Computed values

At the ωB97X-D3(BJ) level, gaseous SeH(NHMe)⁻ (doublet, in loosely held pieces, anion of: hydrido(methylamido)selenium) shows a shortest Se–H distance of 1.470 angstrom and a d(Se–N) of 3.602 angstrom.
At the ωB97X-D3(BJ) level, gaseous SeH(NEtMe)⁻ (doublet, in loosely held pieces, anion of: (ethylmethylamido)hydridoselenium) shows a shortest Se–H distance of 1.472 angstrom and a d(Se–N) of 4.337 angstrom.